Relaxed structures from a DFT study of interstitial H in amorphous In-Mg oxide (In:Mg = 5:1)

They can include metastable forms and reference structures, such as a clean host or a free molecule. Learned potentials proposed many of the starting structures, and made any amorphous part.

A periodic cell (HIn50Mg10O85, charge +1), relaxed in HSE06:
146
Lattice="12.3218 0 0 0 12.3218 0 0 0 12.3218" pbc="T T T"
Mg 6.813 3.633 0.119
In 3.587 7.244 0.061
O 1.628 7.823 0.13
In 12.078 9.928 0.084
O 3.501 5.084 0.164
O 3.763 10.062 0.279
O 5.489 7.882 0.887
O 9.99 4.144 1.049
O 9.139 7.525 1.078
O 5.242 0.274 1.175
In 12.214 4.024 1.219
O 0.241 11.682 1.222
O 7.263 10.235 1.254
O 7.238 2.195 1.412
In 7.202 6.622 1.462
In 7.458 12.301 1.452
O 12.091 6.165 1.566
In 9.227 9.581 1.713
In 11.024 0.739 1.851
O 3.732 2.736 2.047
In 3.659 11.276 1.972
O 5.824 4.997 2.066
O 11.62 9.153 2.065
O 9.422 11.711 2.11
Mg 10.176 6.027 2.241
In 1.254 7.73 2.168
In 3.74 4.942 2.339
O 3.308 7.012 2.266
O 0.032 2.261 2.442
In 8.627 3.233 2.531
In 5.473 1.863 2.833
O 1.763 4.365 2.814
In 4.876 8.355 2.91
O 2.124 9.583 2.907
O 2.285 0.109 2.979
O 8.437 5.194 3.073
Mg 0.784 11.101 3.08
O 9.704 1.691 3.297
In 2.055 2.171 3.349
O 6.774 0.31 3.429
O 6.739 7.444 3.38
O 4.93 10.398 3.407
O 11.126 4.517 3.885
O 9.28 9.686 3.902
O 6.738 3.061 4.087
In 6.431 5.189 4.053
O 9.905 7.089 4.12
In 11.242 8.608 4.091
O 11.563 0.017 4.165
O 0.752 7.305 4.214
In 9.499 11.808 4.267
In 0.701 5.089 4.435
H 3.882 10.591 4.527
In 11.195 2.389 4.585
O 3.883 1.779 4.653
O 4.369 4.879 4.678
O 4.14 8.003 4.79
In 8.078 8.107 4.886
O 0.248 9.949 4.946
In 6.325 11.329 4.897
In 2.082 8.936 4.982
O 0.874 2.882 5.066
In 9.548 5.256 5.123
O 3.403 10.618 5.418
O 9.324 3.22 5.594
O 8.11 0.192 5.667
O 7.492 5.976 5.681
In 3.422 6.39 5.82
O 6.652 9.475 5.801
In 7.505 2.228 5.855
Mg 4.363 3.233 5.891
In 3.372 0.312 6.09
In 12.128 11.598 6.137
O 1.631 5.457 6.264
Mg 4.62 9.21 6.328
O 10.188 10.983 6.477
O 5.352 12.226 6.534
O 1.424 0.373 6.662
O 11.209 1.668 6.825
O 9.059 8.215 6.776
O 6.053 3.319 6.929
O 10.715 5.267 6.92
O 2.819 8.257 6.882
In 0.883 2.368 7.136
O 3.041 2.701 7.382
In 6.475 5.35 7.501
Mg 0.17 5.921 7.643
O 4.328 5.873 7.632
In 9.029 12.271 7.602
In 10.012 3.3 7.729
Mg 10.534 9.311 7.669
In 7.398 9.089 7.929
O 8.327 1.851 7.952
In 9.445 6.545 8.142
O 11.495 7.584 8.106
O 12.261 10.326 8.139
O 8.405 4.605 8.182
O 5.23 9.324 8.196
O 0.577 4.034 8.383
In 2.594 4.714 8.361
O 7.214 7.098 8.443
O 7.509 11.132 8.565
In 5.419 11.568 8.571
In 3.697 7.786 8.82
O 3.345 11.963 8.769
O 1.776 6.579 8.996
In 6.928 2.928 9.135
In 3.218 1.64 9.32
In 0.656 8.481 9.266
O 9.334 9.245 9.271
In 12.207 12.002 9.272
O 5.508 1.345 9.41
O 10.078 12.21 9.52
O 0.882 1.449 9.559
O 6.041 4.752 9.558
O 10.541 3.049 9.791
O 2.514 9.139 9.86
O 3.083 3.611 10.068
Mg 0.183 3.353 10.247
O 9.301 6.33 10.266
In 6.839 6.648 10.432
In 8.563 10.788 10.481
O 4.636 6.902 10.557
In 3.078 10.922 10.714
O 5.313 11.133 10.701
In 9.495 1.474 10.839
Mg 4.551 4.762 10.783
O 8.106 3.026 10.982
O 7.382 8.707 11.006
O 0.832 11.178 10.98
O 11.759 8.261 11.078
In 9.723 4.528 11.248
In 9.6 8.14 11.183
O 11.86 4.856 11.431
O 7.827 0.151 11.543
O 3.06 0.796 11.455
In 5.529 0.817 11.479
O 5.191 2.91 11.719
Mg 0.169 6.611 11.944
In 0.87 0.756 11.998
O 9.936 10.077 12.045
O 11.059 1.217 12.138
O 7.346 5.491 12.075
O 1.134 2.808 12.2
In 5.882 9.674 12.154
In 3.186 2.945 12.305

A periodic cell (HIn50Mg10O85, charge +1), relaxed in r2SCAN:
146
Lattice="12.3218 0 0 0 12.3218 0 0 0 12.3218" pbc="T T T"
In 3.544 7.456 0.019
In 1.095 0.674 0.125
O 3.44 5.205 0.136
Mg 6.913 3.678 0.159
O 1.53 8.043 0.215
O 3.842 10.018 0.256
O 5.507 7.897 0.877
O 10.119 4.17 1.02
O 9.132 7.49 1.047
O 5.423 0.4 1.062
In 12.32 4.007 1.247
O 7.259 10.237 1.237
In 7.176 6.609 1.428
O 0.143 11.326 1.351
In 7.561 12.31 1.422
O 7.415 2.26 1.467
O 12.101 6.192 1.523
In 9.205 9.531 1.696
In 3.937 11.427 1.796
In 11.071 0.553 1.956
O 5.833 4.906 1.984
O 2.294 0.329 2.115
O 3.787 2.811 2.052
Mg 10.175 6.04 2.163
O 3.294 7.083 2.235
O 11.407 9.01 2.185
H 11.78 9.915 2.239
O 9.413 11.626 2.18
In 3.727 5.01 2.293
In 1.211 7.628 2.267
O 0.084 2.146 2.486
In 8.958 3.196 2.479
In 5.603 1.983 2.677
O 1.72 4.378 2.775
In 4.849 8.407 2.899
O 8.383 5.07 3.035
O 1.763 9.489 3.044
Mg 1.15 11.34 3.159
In 2.1 2.215 3.324
O 4.893 10.442 3.322
O 6.767 0.363 3.379
O 9.776 1.56 3.398
O 6.654 7.371 3.362
O 11.112 4.44 3.818
O 9.219 9.62 3.925
In 6.395 5.14 4.003
O 9.8 6.996 3.981
O 11.667 12.039 4.083
O 0.687 7.176 4.274
In 11.139 8.455 4.316
O 6.215 3.025 4.379
In 9.514 11.702 4.387
In 0.695 5.037 4.497
O 4.279 4.983 4.593
O 3.613 1.605 4.731
In 11.198 2.4 4.668
O 4.062 8.234 4.807
In 6.261 11.302 4.768
In 8.011 8.058 4.854
O 0.89 2.888 5.113
In 9.511 5.235 5.07
In 1.936 9.054 5.1
O 1.942 11.211 5.065
O 9.203 3.231 5.484
O 7.461 5.963 5.634
O 7.981 0.15 5.717
Mg 4.436 3.163 5.726
In 3.432 6.532 5.774
O 12.198 9.332 5.777
O 6.695 9.466 5.766
In 7.457 2.222 5.888
In 12.32 11.422 6.061
In 3.074 0.201 6.241
O 1.711 5.498 6.294
Mg 4.701 9.374 6.371
O 10.256 11.117 6.441
O 4.892 11.484 6.373
O 9.186 8.211 6.647
O 11.15 1.837 6.79
O 10.767 5.249 6.809
O 6.026 3.328 7.029
O 2.853 8.529 6.955
O 1.165 0.382 7.17
In 0.857 2.455 7.239
O 3.064 2.741 7.353
In 6.484 5.393 7.469
Mg 10.738 9.3 7.493
In 9.136 0.038 7.618
Mg 0.208 5.927 7.616
O 4.388 6.019 7.573
In 10.016 3.358 7.736
O 8.353 1.906 7.944
In 7.543 9.14 7.877
In 9.525 6.588 8.085
O 11.528 7.522 8.118
O 8.444 4.655 8.177
O 5.355 9.306 8.249
In 2.687 4.759 8.302
O 12.317 10.314 8.319
O 0.618 4.152 8.432
O 7.323 7.135 8.371
O 7.573 11.202 8.539
In 5.465 11.523 8.527
O 3.391 12.005 8.688
In 3.805 7.85 8.832
O 1.902 6.642 8.979
In 6.973 2.996 9.15
In 0.768 8.496 9.152
O 9.423 9.275 9.151
In 0.147 12.135 9.221
O 5.574 1.352 9.303
In 3.266 1.713 9.297
O 1.034 1.638 9.529
O 6.068 4.836 9.543
O 10.233 12.281 9.514
O 10.636 3.064 9.804
O 2.599 9.128 9.994
O 3.175 3.702 10.064
O 9.354 6.336 10.225
Mg 0.306 3.365 10.288
In 6.949 6.669 10.376
In 8.755 10.839 10.419
O 4.717 6.996 10.594
In 3.166 10.986 10.691
O 5.377 11.15 10.669
Mg 4.597 4.9 10.81
In 9.658 1.489 10.909
O 7.494 8.707 10.949
O 8.19 3.028 10.998
O 11.821 8.195 10.951
In 9.674 8.156 11.115
O 1.014 11.343 11.062
In 9.812 4.548 11.205
O 3.257 0.844 11.417
In 5.644 0.874 11.36
O 11.966 4.846 11.448
O 7.948 0.164 11.534
O 5.301 2.982 11.705
Mg 0.246 6.615 11.909
O 7.427 5.504 12.038
O 10.059 10.044 12.029
In 5.976 9.634 12.06
In 12.313 9.818 12.198
O 11.186 1.168 12.277
O 1.233 2.761 12.272
In 3.28 2.995 12.259

A periodic cell (HIn50Mg10O85, charge +1), relaxed in HSE06:
146
Lattice="12.3218 0 0 0 12.3218 0 0 0 12.3218" pbc="T T T"
In 3.603 7.269 0.046
Mg 6.966 3.64 0.098
In 1.075 0.701 0.168
O 3.549 5.105 0.181
O 1.65 7.849 0.165
O 3.857 10.113 0.254
O 5.49 7.897 0.883
O 5.449 0.441 1.034
O 10.141 4.187 1.001
O 9.094 7.507 1.057
In 0.029 4.015 1.23
O 7.242 10.262 1.211
In 7.559 -0.001 1.411
O 0.122 11.354 1.354
O 7.467 2.276 1.463
O 12.092 6.186 1.529
In 7.154 6.588 1.45
In 9.154 9.543 1.719
In 3.987 11.478 1.797
In 11.066 0.572 1.998
O 2.304 0.309 2.125
O 3.8 2.771 2.078
O 5.839 4.891 2.061
O 11.361 9.034 2.135
Mg 10.17 6.058 2.167
In 1.258 7.603 2.212
H 11.773 9.912 2.219
O 9.393 11.652 2.202
O 3.326 7.024 2.278
O 0.128 2.14 2.424
In 3.749 4.96 2.353
In 8.999 3.224 2.464
In 5.661 2.032 2.643
O 1.734 4.362 2.779
In 4.852 8.392 2.905
O 8.403 5.072 3.046
O 1.699 9.45 3.043
Mg 1.16 11.311 3.15
In 2.095 2.198 3.345
O 4.886 10.428 3.307
O 6.72 0.354 3.354
O 9.815 1.609 3.414
O 6.669 7.382 3.367
O 11.119 4.459 3.849
O 9.224 9.619 3.923
In 6.414 5.128 4.046
O 9.805 7.012 4
O 11.659 11.994 4.072
O 0.684 7.172 4.218
In 11.178 8.454 4.245
O 6.223 3.009 4.386
In 9.524 11.683 4.398
In 0.711 5.048 4.481
O 4.299 4.966 4.635
In 11.172 2.46 4.723
O 3.548 1.598 4.8
O 4.054 8.21 4.793
In 6.244 11.301 4.752
In 8.025 8.067 4.862
O 0.874 2.899 5.098
In 9.523 5.262 5.089
In 1.92 9.008 5.088
O 1.935 11.157 5.067
O 9.198 3.265 5.501
O 7.987 0.161 5.687
O 7.465 5.969 5.651
O 6.699 9.472 5.745
Mg 4.428 3.149 5.754
In 3.451 6.52 5.792
O 12.173 9.299 5.767
In 7.474 2.231 5.883
In 12.319 11.382 6.041
In 3.053 0.144 6.246
O 1.698 5.535 6.272
Mg 4.702 9.353 6.345
O 10.259 11.136 6.448
O 4.885 11.462 6.355
O 9.151 8.214 6.687
O 11.174 1.907 6.806
O 10.75 5.283 6.836
O 2.872 8.506 6.922
O 6.052 3.329 7.022
O 1.135 0.382 7.125
In 0.888 2.476 7.225
O 3.065 2.807 7.377
In 6.489 5.386 7.486
Mg 10.723 9.292 7.504
In 9.109 0.027 7.611
Mg 0.212 5.957 7.618
O 4.389 6.019 7.591
In 10.027 3.378 7.755
O 8.373 1.904 7.927
In 7.52 9.12 7.88
In 9.516 6.59 8.123
O 8.457 4.656 8.196
O 11.51 7.53 8.182
O 5.35 9.291 8.226
In 2.686 4.788 8.332
O 12.291 10.319 8.339
O 0.635 4.177 8.42
O 7.324 7.12 8.402
O 7.553 11.19 8.511
In 5.44 11.502 8.505
O 3.391 12.043 8.652
In 3.773 7.869 8.83
O 1.888 6.678 8.966
In 6.994 2.977 9.13
In 0.737 8.515 9.21
O 9.387 9.278 9.187
In 0.154 12.16 9.181
O 5.593 1.345 9.281
In 3.28 1.732 9.283
O 1.048 1.652 9.47
O 6.091 4.801 9.537
O 10.217 12.286 9.503
O 10.675 3.057 9.808
O 2.577 9.211 9.911
O 3.182 3.701 10.075
Mg 0.352 3.374 10.267
O 9.373 6.332 10.271
In 6.905 6.663 10.387
In 8.71 10.863 10.393
O 4.692 6.948 10.566
O 5.372 11.137 10.633
In 3.147 11.009 10.709
Mg 4.647 4.824 10.815
In 9.681 1.484 10.906
O 8.243 3.039 10.97
O 11.798 8.269 11.04
O 7.445 8.683 10.967
In 9.613 8.166 11.14
O 0.972 11.405 11.064
In 9.882 4.536 11.183
In 5.652 0.844 11.322
O 3.268 0.843 11.389
O 12.011 4.848 11.443
O 7.94 0.179 11.514
O 5.333 2.939 11.698
Mg 0.224 6.635 11.921
O 9.958 10.079 12.026
O 7.313 5.51 12.051
In 5.937 9.635 12.065
In 12.118 9.987 12.151
O 11.162 1.147 12.304
O 1.264 2.759 12.253
In 3.317 2.951 12.278

A periodic cell (HIn50Mg10O85, charge +1), relaxed in r2SCAN:
146
Lattice="12.3218 0 0 0 12.3218 0 0 0 12.3218" pbc="T T T"
In 3.596 7.36 0.032
In 12.244 9.882 0.072
Mg 6.874 3.665 0.171
O 3.488 5.133 0.157
O 1.615 7.965 0.154
O 3.848 9.991 0.264
O 5.548 7.872 0.87
O 10.124 4.172 1.031
O 9.159 7.497 1.013
O 5.393 0.348 1.067
O 7.318 10.234 1.186
O 0.467 11.683 1.21
In 0.001 4.035 1.272
In 7.227 6.595 1.435
In 7.593 12.295 1.398
O 7.418 2.237 1.454
O 12.136 6.183 1.532
In 9.306 9.559 1.649
H 1.822 0.154 1.76
In 11.176 0.597 1.942
In 4.018 11.279 1.867
O 5.856 4.857 1.985
O 11.539 9.115 2.011
O 3.765 2.747 2.09
O 9.489 11.678 2.11
Mg 10.204 6.058 2.156
O 3.33 7.033 2.233
In 1.253 7.69 2.198
In 3.754 4.969 2.313
O 2.456 0.218 2.516
O 0.119 2.193 2.542
In 8.951 3.194 2.47
In 5.616 1.945 2.656
O 1.751 4.392 2.804
In 4.873 8.329 2.914
O 8.399 5.078 3.029
O 1.986 9.492 3.008
Mg 1.063 11.177 3.22
O 6.782 0.324 3.352
O 9.814 1.57 3.387
In 2.102 2.276 3.437
O 6.692 7.333 3.362
O 5.009 10.351 3.369
O 11.123 4.502 3.81
O 9.225 9.656 3.862
In 6.415 5.113 4.009
O 9.843 7.042 3.956
In 11.192 8.565 4.047
O 11.694 11.983 4.045
O 0.753 7.231 4.201
In 9.54 11.736 4.325
O 6.206 2.988 4.368
In 0.696 5.122 4.473
O 4.296 4.94 4.612
In 11.185 2.479 4.655
In 8.057 8.074 4.827
O 4.106 8.164 4.816
In 6.311 11.289 4.791
O 3.556 1.594 4.854
O 0.874 2.97 5.116
In 9.525 5.291 5.066
In 1.94 8.979 5.101
O 1.92 11.127 5.147
O 9.188 3.272 5.445
O 7.466 5.95 5.635
O 7.993 0.167 5.681
O 12.152 9.291 5.665
Mg 4.437 3.14 5.762
In 3.447 6.489 5.79
O 6.734 9.448 5.773
In 7.466 2.234 5.877
In 12.308 11.367 6.057
In 3.054 0.126 6.31
O 1.683 5.522 6.297
Mg 4.725 9.333 6.345
O 10.237 11.117 6.395
O 4.902 11.443 6.365
O 9.159 8.172 6.653
O 11.147 1.887 6.756
O 10.763 5.255 6.817
O 2.877 8.478 6.937
O 6.023 3.312 7.03
O 1.095 0.416 7.193
In 0.854 2.494 7.169
O 3.03 2.769 7.405
Mg 10.736 9.232 7.396
In 6.479 5.383 7.471
In 9.088 0.002 7.581
Mg 0.204 5.937 7.639
O 4.377 5.979 7.599
In 10 3.367 7.724
O 8.348 1.892 7.929
In 7.535 9.113 7.875
In 9.508 6.574 8.097
O 8.425 4.645 8.175
O 11.511 7.51 8.171
O 5.347 9.278 8.238
O 12.315 10.257 8.175
In 2.672 4.763 8.341
O 0.608 4.123 8.431
O 7.296 7.115 8.381
O 7.536 11.189 8.523
In 5.423 11.478 8.524
O 3.351 12.031 8.626
In 3.788 7.833 8.827
O 1.872 6.633 9.002
In 6.951 2.973 9.131
O 9.425 9.281 9.12
In 0.056 12.061 9.094
In 0.721 8.514 9.237
O 5.543 1.331 9.306
In 3.277 1.707 9.305
O 10.19 12.277 9.467
O 6.058 4.804 9.555
O 0.898 1.537 9.748
O 10.585 3.093 9.793
O 2.599 9.149 9.925
O 3.139 3.666 10.092
O 9.317 6.352 10.227
Mg 0.234 3.439 10.266
In 6.944 6.65 10.386
In 8.718 10.827 10.39
O 4.715 6.951 10.582
In 3.1 10.96 10.733
O 5.312 11.13 10.658
In 9.578 1.5 10.835
Mg 4.59 4.84 10.812
O 7.489 8.717 10.911
O 0.892 11.195 10.916
O 8.137 3.028 10.987
O 11.823 8.254 11.033
In 9.694 8.178 11.09
In 9.759 4.567 11.227
O 3.153 0.805 11.406
In 5.655 0.831 11.361
O 11.902 4.899 11.422
O 7.887 0.163 11.487
O 5.269 2.917 11.732
In 0.827 0.819 11.842
Mg 0.233 6.635 11.917
O 7.449 5.476 12.045
O 10.042 10.11 11.98
In 5.984 9.618 12.054
O 11.062 1.228 12.246
O 1.194 2.837 12.271
In 3.251 2.945 12.3

A periodic cell (HIn50Mg10O85, charge +1), relaxed in HSE06:
146
Lattice="12.3218 0 0 0 12.3218 0 0 0 12.3218" pbc="T T T"
Mg 6.925 3.629 0.108
In 3.643 7.218 0.054
O 1.699 7.819 0.131
In 12.124 9.972 0.084
O 3.572 5.058 0.191
O 3.868 10.081 0.293
O 5.53 7.876 0.879
O 5.436 0.411 1.022
O 10.143 4.192 1.005
O 9.113 7.505 1.017
O 7.293 10.27 1.171
O 0.454 11.706 1.22
In 0.026 4.041 1.263
In 7.601 12.319 1.395
O 7.472 2.257 1.451
O 12.128 6.177 1.529
In 7.203 6.571 1.453
In 9.252 9.567 1.658
H 1.843 0.114 1.763
In 4.119 11.363 1.872
In 11.181 0.614 1.964
O 11.458 9.125 1.966
O 3.773 2.715 2.107
O 5.854 4.83 2.057
O 9.477 11.701 2.123
Mg 10.197 6.083 2.151
In 1.288 7.649 2.169
O 3.352 6.991 2.262
In 3.768 4.933 2.36
O 2.475 0.187 2.514
O 0.135 2.204 2.529
In 8.995 3.226 2.457
In 5.67 2.016 2.622
O 1.764 4.385 2.811
In 4.871 8.318 2.922
O 8.411 5.086 3.027
O 1.875 9.441 3.04
Mg 1.076 11.171 3.234
O 6.702 0.316 3.319
O 9.839 1.606 3.386
In 2.098 2.265 3.447
O 6.695 7.338 3.367
O 4.994 10.336 3.366
O 11.124 4.515 3.829
O 9.22 9.661 3.856
In 6.428 5.107 4.045
O 9.844 7.06 3.967
In 11.212 8.569 3.997
O 11.694 11.965 4.047
O 0.722 7.215 4.166
In 9.559 11.722 4.33
O 6.214 2.981 4.376
In 0.704 5.125 4.466
O 4.311 4.93 4.647
In 11.177 2.516 4.673
O 4.087 8.143 4.806
In 8.067 8.083 4.827
In 6.299 11.29 4.782
O 3.494 1.596 4.91
O 0.87 2.985 5.103
In 9.537 5.313 5.074
In 1.906 8.94 5.108
O 1.91 11.091 5.168
O 9.184 3.301 5.447
O 7.995 0.176 5.641
O 7.471 5.954 5.647
O 12.117 9.272 5.657
Mg 4.43 3.132 5.783
In 3.46 6.478 5.808
O 6.737 9.451 5.757
In 7.484 2.245 5.866
In 12.305 11.341 6.059
In 3.038 0.091 6.32
O 1.673 5.552 6.281
Mg 4.718 9.319 6.32
O 4.897 11.424 6.346
O 10.236 11.14 6.4
O 11.171 1.956 6.749
O 9.137 8.173 6.676
O 10.748 5.285 6.836
O 2.883 8.461 6.917
O 6.047 3.316 7.021
In 0.882 2.511 7.146
O 1.063 0.42 7.182
O 3.032 2.817 7.43
Mg 10.728 9.222 7.401
In 6.483 5.381 7.482
Mg 0.209 5.958 7.639
O 4.377 5.982 7.614
In 9.053 12.31 7.57
In 10.008 3.384 7.721
O 8.365 1.889 7.904
In 7.518 9.095 7.869
In 9.503 6.578 8.124
O 8.436 4.644 8.184
O 11.501 7.514 8.216
O 5.339 9.261 8.216
O 12.294 10.259 8.189
O 0.629 4.133 8.419
In 2.675 4.786 8.372
O 7.303 7.104 8.402
O 7.516 11.173 8.502
In 5.398 11.45 8.503
O 3.364 12.079 8.569
In 3.76 7.849 8.829
O 1.863 6.66 8.995
In 6.975 2.967 9.105
O 9.395 9.272 9.144
In 0.053 12.069 9.086
O 5.566 1.331 9.285
In 3.304 1.721 9.295
In 0.696 8.53 9.28
O 6.077 4.78 9.542
O 10.173 12.278 9.451
O 0.888 1.528 9.757
O 10.613 3.087 9.783
O 2.581 9.213 9.872
O 3.152 3.661 10.102
Mg 0.264 3.437 10.242
O 9.325 6.344 10.266
In 6.914 6.653 10.392
In 8.697 10.835 10.371
O 4.697 6.921 10.562
O 5.297 11.118 10.63
In 9.602 1.494 10.824
Mg 4.639 4.781 10.821
In 3.086 10.964 10.783
O 7.456 8.705 10.926
O 0.86 11.214 10.933
O 8.186 3.038 10.957
In 9.664 8.182 11.109
O 11.815 8.297 11.094
In 9.829 4.552 11.198
In 5.684 0.808 11.314
O 3.154 0.799 11.377
O 11.947 4.891 11.411
O 7.894 0.171 11.466
O 5.296 2.882 11.722
In 0.815 0.838 11.839
Mg 0.225 6.642 11.92
O 9.975 10.122 11.978
O 7.322 5.486 12.053
In 5.96 9.616 12.059
O 11.054 1.218 12.255
O 1.228 2.829 12.289
In 3.284 2.908 12.312

A periodic cell (HIn50Mg10O85, charge -1), relaxed in r2SCAN:
146
Lattice="12.3218 0 0 0 12.3218 0 0 0 12.3218" pbc="T T T"
O 1.205 2.781 0.015
In 3.253 2.969 0.01
In 3.58 7.532 0.021
Mg 6.877 3.644 0.149
In 12.22 9.808 0.098
O 3.912 9.891 0.062
O 3.466 5.173 0.171
O 1.547 7.982 0.316
O 9.077 7.474 0.938
O 5.58 7.908 0.863
O 5.378 0.326 1.051
O 10.037 4.13 1.107
O 7.29 10.276 1.082
O 0.322 11.566 1.213
In 12.239 3.978 1.324
In 7.559 0.004 1.351
O 7.392 2.218 1.394
In 7.196 6.612 1.389
In 9.199 9.594 1.538
O 12.139 6.14 1.641
O 11.194 8.987 1.777
In 3.914 11.311 1.806
In 11.144 0.601 1.927
O 5.91 4.947 1.988
O 9.445 11.723 2.046
O 3.885 2.819 2.084
Mg 10.178 6.188 2.18
O 3.414 7.103 2.212
In 3.799 5.009 2.303
H 2.774 10.011 2.314
O 2.427 0.351 2.426
In 1.319 7.477 2.356
O 0.013 2.215 2.596
In 8.74 3.213 2.629
In 5.615 1.892 2.711
O 1.809 4.311 2.795
In 4.949 8.429 2.923
O 8.513 5.212 3.075
Mg 1.187 11.248 3.064
In 2.159 2.175 3.332
O 0.931 9.279 3.331
O 5.171 10.438 3.276
O 6.868 0.345 3.361
O 9.766 1.585 3.438
O 6.74 7.39 3.369
O 9.132 9.764 3.824
In 11.179 8.946 3.888
O 6.763 3.079 4.043
O 11.253 4.523 3.951
In 6.476 5.204 4.014
O 10.02 7.184 4.004
O 11.65 11.894 4.006
In 9.465 11.838 4.282
O 1.521 6.9 4.404
In 0.858 4.925 4.577
O 4.367 4.919 4.615
In 11.209 2.475 4.653
O 3.749 1.643 4.822
In 8.125 8.118 4.824
O 4.07 8.268 4.795
In 6.328 11.292 4.786
O 0.966 2.784 5.128
In 9.637 5.382 5.071
O 1.947 11.102 5.088
In 1.816 8.957 5.234
O 9.267 3.348 5.496
O 7.533 5.998 5.646
O 7.963 0.212 5.708
In 3.361 6.507 5.684
In 7.517 2.299 5.842
O 12.045 9.21 5.758
O 6.742 9.451 5.792
Mg 4.273 3.217 5.89
In 12.297 11.346 6.012
In 3.065 0.163 6.217
Mg 4.71 9.341 6.346
O 10.227 11.143 6.368
O 4.889 11.45 6.353
O 1.76 5.298 6.457
O 9.149 8.171 6.677
O 11.139 1.873 6.778
O 6.003 3.351 6.872
O 10.769 5.261 6.898
O 2.861 8.456 6.968
O 1.119 0.365 7.163
In 0.833 2.445 7.233
O 3.018 2.691 7.44
In 6.453 5.402 7.422
Mg 10.74 9.21 7.388
O 4.357 5.993 7.518
In 9.119 0.045 7.563
In 9.998 3.384 7.744
Mg 0.209 5.878 7.728
O 8.335 1.92 7.915
In 7.522 9.115 7.872
In 9.488 6.571 8.108
O 8.373 4.632 8.181
O 11.51 7.482 8.199
O 5.331 9.29 8.242
O 12.309 10.245 8.212
In 2.671 4.739 8.373
O 7.278 7.109 8.368
O 0.587 4.053 8.522
O 7.552 11.211 8.482
In 5.441 11.523 8.486
O 3.353 11.994 8.656
In 3.782 7.793 8.806
O 1.847 6.593 9.025
In 6.958 3.002 9.128
O 9.415 9.278 9.089
In 0.086 12.034 9.153
O 5.533 1.376 9.273
In 3.237 1.675 9.349
In 0.701 8.482 9.256
O 10.207 12.307 9.45
O 5.982 4.801 9.496
O 0.94 1.495 9.784
O 10.572 3.113 9.825
O 2.581 9.065 9.947
O 3.13 3.66 10.114
O 9.323 6.324 10.228
In 8.721 10.864 10.333
Mg 0.22 3.36 10.362
In 6.916 6.629 10.358
O 4.693 6.954 10.586
In 3.133 10.921 10.647
O 5.371 11.185 10.598
Mg 4.569 4.862 10.839
O 7.468 8.68 10.838
In 9.602 1.504 10.867
O 0.948 11.162 10.948
O 8.129 3.026 10.971
In 9.674 8.18 11.048
O 11.814 8.193 11.042
In 5.633 0.858 11.347
In 9.731 4.563 11.303
O 7.893 0.198 11.44
O 3.203 0.801 11.415
O 11.895 4.859 11.532
O 5.259 2.947 11.707
O 9.992 10.126 11.866
In 0.958 0.709 12.037
O 7.407 5.451 11.999
Mg 0.213 6.622 12.015
In 5.989 9.618 11.959
O 11.133 1.252 12.227
